We ran LDA+U on an Al_Co center in Ac2CoSnO6 (No. 12) (1 out of 4) (remark: not the ground state) and found that its total spin moment m_s of the cell is 8.001 μ_B and its maximum atom-resolved spin moment is 2.716 μ_B.
We ran r2SCAN+D3(BJ) on an ultrathin sheet of TaMoSe4 (No. 51) (4 layers thick) and found that its cleaving energy is 0.48 J m⁻².
When a Ga_Au center (next to 12 Au) in RhAu7 (No. 225) (1 out of 28) is calculated with HSEsol, the N(E) within ~0.4 eV of E_F is 0.374 states/eV per atom.
When K2PtIBr3 (Amm2) is calculated with DFT (PBEsol), the G_H is 6.35 GPa, the VRH Young's modulus is 16.11 GPa, the highest Γ-point phonon frequency of the simulation cell is 234.1 cm⁻¹, the excess enthalpy over a mechanical mixture of P4/mmm K2PtBr4 and P4/mmm K2PtI4 is 1.360 meV atom⁻¹, the Poisson's ratio from the Hill-averaged bulk and shear moduli is 0.268 and the aggregate compressional wave velocity V_P is 2.145 km/s.
When an Ag_Au center in Nb6RuAu (No. 200) (1 out of 4) is calculated with SevenNet-0 (machine-learned potential), the ΔE_sub is 1.52 eV.
We ran DFT (PBEsol) on BeZn4S5 (I-4m2) and found that its a is 3.704 angstrom, its unit cell dimension c is 26.45 angstrom, its density ρ is 3.943 g cm⁻³, its mean nearest-neighbor separation is 2.261 angstrom and its shortest interatomic distance is 2.157 angstrom.
We ran r2SCAN meta-GGA on a (10-10)-oriented SnAs surface (No. 194) (thickness t = 3.4 Å) and found that its surface energy per unit area is 0.57 J m⁻².
When a Si_Ga center in GaAl4P2As3 (No. 160) (1 out of 4) is calculated with r2SCAN meta-GGA, the a is 3.960 angstrom, the unit cell dimension c is 48.14 angstrom, the average of the 4 shortest interatomic distances from the doping site is 2.364 angstrom and the relative change in volume per atom is -0.452 %.
When a neutral Nb-on-Ta antisite in HfTaNb (P3m1) (27-atom cell, from the pure elements) is calculated with MACE-MPA-0 (machine-learned potential), the formation energy is -0.09 eV.
When a neutral v_Nb center in NbCo7 (No. 225) (32 atoms per supercell) is calculated with DFT (PBEsol), the average displacement of first-nearest-neighbor atoms away from the defect site is -0.116 angstrom and the maximum host-atom displacement Δr_max is 0.116 angstrom.
When a (001) surface slab of MnAl2Ge (roughly 8 angstroms thick, using the ordered phase's crystallographic axes) is calculated with PBEsol+SOC, the magnetic moment is 0.06 μB per atom.
We ran HSE06 hybrid DFT on a B_N center (site 4 of 4) in Nb5WC2N4 (No. 156) (1 out of 16) and found that its ΔE_sub is 3.67 eV.